Simulation summary

We ran DFT (r2SCAN) on tetragonal Mn4Zn5 in I4/mmm, no. 139 and found that its largest sphere-integrated spin magnetisation is 3.74 μ_B, its mean spin-splitting energy over the uppermost 1 eV of the occupied bands is 0.132 eV, its avg. spin splitting (CBM to CBM + 1 eV) is 0.068 eV, its largest transport spin polarization is 8 % and its energy by which the best altermagnetic configuration is favored over the best non-altermagnetic one is 25 meV per magnetic atom.